| Formula | Symmetry | System | measured | Method | Remark | Calculated band gap [eV] |
|---|---|---|---|---|---|---|
| TcSrO3 | C2/m, monoclinic | (100) surface plane, d_slab = 12.2 Å | - | BLYP | - | 0.50 |
| BaGe7As3P9 | P1, triclinic | - | - | HSE | - | 1.47 |
| AlCdAgTe3 | Cm, monoclinic | (010) surface plane, d_slab = 11.1 Å | - | HSE | - | 2.33 |
| CuBaSi | P4/nmm, tetragonal | (100) surface plane, d_slab = 10.4 Å | - | HSE | - | 0.00 |
| SrMg2V2O8 | R3m | - | - | HSE | - | 4.47 |
| GaAlAu2Zr2 | P-4m2, tetragonal | - | - | DD-r2SCANH | - | 0.99 |
| Ga3Co2La3 | C2/m, monoclinic | - | - | HSE | - | 0.00 |
| Ga2S3 | Cm | (010) surface, 7.3 Å film | bulk Ga2S3 (Cc): band gap 2.8 eV | HSE | doubtful: the cells may differ in a second way, such as a distortion that only some of them made, so their differences needn't come from the stated change | 3.55 |